## cesium lead triiodide (CsPbI3) (space group Cmcm, orthorhombic)
HSE06 results
calculated band gap: 3.1 eV

## Ge3Si3N8 (space group R3, rhombohedral), +1.5% uniaxial strain along [0001]
PBEsol results
electron effective mass m*: 0.33 m_0

## PtCu5Ti4 (space group P3m1)
HSE06 results
remark: doubtful: it includes the strain energy of another functional's geometry
heat of formation: 0.1 eV atom⁻¹

## Zr2Mo3WO16 (space group P1)
PBEsol results
average volume per atom: 13 Å³/atom

## NaHf2N3 (space group P-3m1, trigonal)
BEEF-vdW results
electron effective mass m*: 0.65 m_0

## moganite (SiO2) (space group C2/c), +1.6% biaxial strain in the (010) plane, other dimensions held
r2SCAN results
average distance from each atom to its closest neighbor: 1.613 angstrom
minimum first-shell coordination distance d_min of O: 1.612 angstrom
first-shell O bond distance (max.): 1.623 angstrom

## vacancy-ordered double perovskite rubidium hexachloroplatinate (space group Fm-3m, cubic)
r2SCAN results
cell length a: 9.987 angstrom
density ρ: 3.859 g/cm3
average distance from each atom to its closest neighbor: 2.602 angstrom
minimum first-shell coordination distance d_min of Pt: 2.335 angstrom
first-shell Pt bond distance (max.): 2.335 angstrom
experiment: a = 9.88 Å (K2PtCl6 type), density = 3.94 g/cm³ (cubic, 291 K)

## MnFe2Al4 (space group R-3m, rhombohedral)
PBEsol results
average volume per atom: 13 Å³/atom

## NaYCo4O8 (space group F-43m), -2% biaxial strain in the (001) plane
r2SCAN results
remark: doubtful
directionally averaged hole effective mass (harmonic mean): 6.856 m_0

## Ni5Ag4 (space group I4/mmm, tetragonal), on the lattice of Pd5Ag4
PBEsol results
DOS near EF (about ±0.2 eV): 1.400 states/eV per atom
electron spin polarization in an energy window around EF: -72.47 %
largest on-site spin moment: 0.563 Bohr magnetons

## HfZr2NiSi4 (space group Pm, monoclinic)
r2SCAN results
cell length a: 5.088 angstrom
b-axis length: 3.746 angstrom
cell length c: 7.075 angstrom
density ρ: 6.641 g/cm3
average distance from each atom to its closest neighbor: 2.482 angstrom
lattice angle β of the conventional cell: 99.42 °

## GaAl4B3Sb8 (space group Cm, monoclinic)
SevenNet-0 (machine-learned potential) results
Debye temperature from elastic wave velocities: 215.2 K

## WMoIrCu (space group Pmm2, orthorhombic)
rSCAN results
DOS near EF (about ±0.2 eV): 0.648 states/eV per atom
⟨vF⟩: 4.248 10⁵ m/s

## HfCo8 (space group I4/mmm, tetragonal)
PBEsol results
average volume per atom: 11 Å³/atom

## La2BiAs (space group P4/mmm, tetragonal), at 1.5 GPa
r2SCAN results
cell length a: 4.517 angstrom
cell length c: 6.392 angstrom
density ρ: 7.153 g/cm3
average distance from each atom to its closest neighbor: 3.194 angstrom
minimum first-shell coordination distance d_min of As: 3.194 angstrom
first-shell As bond distance (max.): 3.196 angstrom

## arsenic selenide (As2Se3) (space group C2/m, monoclinic)
HSE06+D3 results
calculated direct gap Eg,dir: 1.139 eV
experiment: As2Se3 (phase not stated): smallest direct gap = 2.0 eV (single crystal, 300 K, optical absorption)